the reaction cyclo[C(CHCH3)CHCHCHCH]* → cyclo[C(CHCH2)CHCHCHCH]* + H* on Rh(100)
functional: harmonic transition-state theory on optB88-vdW//rev-vdW-DF2
remark: the same calculation in rev-vdW-DF2 missed its lab check on barriers
log10 of the forward rate constant in s⁻¹ at 200 °C: 8.8
log10 of the forward rate constant in s⁻¹ at 300 °C: 9.5
log10 of the forward rate constant in s⁻¹ at 400 °C: 9.9
log10 of the reverse reaction rate per site in s⁻¹ at unit coverages and 300 °C: 6.2
base-10 logarithm of the reactive sticking coefficient at 300 °C: 0.0